{"formula": "orthorhombic In1 S6 Y3", "sg": "Pnnm, no. 58", "xc": "HSE", "magnetic moment [μB per atom]": 0.00}
{"formula": "cubic Ga3 In1 N4", "sg": "P-43m, no. 215", "xc": "r²SCAN", "magnetic moment [μB per atom]": 0.00}
{"formula": "orthorhombic Y2TiO5", "sg": "Pnma, no. 62", "xc": "r²SCAN", "magnetic moment [μB per atom]": 0.00}
{"formula": "tetragonal La1 P2 Rh2", "sg": "P4/nmm, no. 129", "xc": "r²SCAN", "magnetic moment [μB per atom]": 0.00}